DFT (PBEsol) gives In₃Ga₂P₅ (space group Imm2) a me* of 0.07 m0.
r²SCAN+rVV10 predicts that Ag₂SiTeO₆ (space group R3) has a me* of 0.31 m0.
r2SCAN meta-GGA gives Nb₂S₅ (space group C2/c) a me* of 0.27 m0.
r²SCAN+D4 predicts that InAlGa₂Sb₄ (space group Amm2) (remark: doubtful) has a me* of 0.05 m0.
r²SCAN+SOC gives BaAg₂SnS₂Te₂ (space group C2) a me* of 0.52 m0.
rVV10 gives NbOIBr₂ (space group C2) (remark: doubtful: two programs disagree under rVV10) a me* of 4.23 m0.
DFT (PBEsol) gives CdPb₃S₃Se (space group R3m) a me* of 0.58 m0.
HSE06 hybrid DFT predicts that Li₂ZnGeS₄ (space group I4̄2m) (remark: doubtful) has a me* of 0.29 m0.
optB88-vdW gives SnTiSiGeO₇ (space group P1) (remark: doubtful) a me* of 3.47 m0.
r²SCAN+D4 gives Cd₄HgSe₅ (space group R3m) a me* of 0.05 m0.
SCAN+rVV10 predicts that NaLiMgCl₄ (space group P2/m) has a me* of 0.41 m0.
HSE06 hybrid DFT gives SnBiO₂Cl (space group I4mm) a me* of 0.30 m0.